DFT results

## β-zinc oxalate, V_C
r2SCAN with HSE06 band edges results
number of unpaired electrons (q = +1): 1
number of unpaired electrons (q = 0): 0.00
number of unpaired electrons (q = -1): 1
number of unpaired electrons (q = -2): 0.00

## ScRh3Si7 (space group R-3c), dilute-limit Ir incorporation
r²SCAN results
remark: it replaces Rh
dissolution energy at saturation: 0.01 eV
volume change of the host lattice: 0.6 Å³ per solute atom

## 6H-silicon carbide (space group P6_3mc), Al_Si, Wyckoff site 2a, x = 0, y = 0, z = 0
DD-RSH-CAM results
remark: further charges may be stable
emission FWHM at 300 K for electron capture in charge state 0: 0.42 eV

## Ba2InTaO6 (space group Fm-3m), Ba vacancy
r2SCAN with HSE06 band edges results
remark: further charges may be stable
(2+/-) level relative to the valence band maximum: 0.32 eV
(2+/-) level's depth below the conduction band minimum: 5.56 eV
(-/2-) level relative to the valence band maximum: 0.78 eV
(-/2-) level's depth below the conduction band minimum: 5.10 eV